Crystal  Space group  System  Method  Calculated max. energy gap near E_F [eV]  Calculated energy gap between occupied and unoccupied states [eV]  experiment
Lu4AlNbO10 (lutetium aluminum niobium oxide)  Cc, #9  neutral oxygen vacancy defect (site 5 of 10), 32-atom cell  PBEsol  2.135  1.248  -
15R-SiC  R3m  N substituting for C (site 4 of 5), 20% N  PBE  1.094  0.000  undoped SiC (15R, R3m): band gap 2.9 eV (300 K)